{"compound": "gaseous WBr", "system": "name: tungsten monobromide", "method": "binary-encounter-Bethe (BEB) theory on Hartree-Fock orbitals with an ωB97M-V threshold", "remark": "not checked against measurements; its ionization threshold is unsure", "electron-impact ionization rate constant (Maxwellian EEDF, Te = 2 eV) [m³/s]": 8.3e-16}
{"compound": "amorphous InGaZnO4 with 6.9 OH per nm²", "system": "band of the bend of OH bonded to two Zn (the lower in wavenumber of 2 such; one mode per cell) at the reacting site before the step O-H* + O-SiH2(NHtBu)* → (O)2SiH2* + tBuNH2 (earlier: SiH2(NHtBu)2 binds at O-H and loses NHtBu as tBuNH2), 1.2 nm² cell", "method": "rev-vdW-DF2", "remark": "such values missed their lab check in r2SCAN+rVV10; one small patch, and a learned potential made the glass; less sure, as it couples to atoms that were held", "harmonic frequency ω [cm^-1]": 740}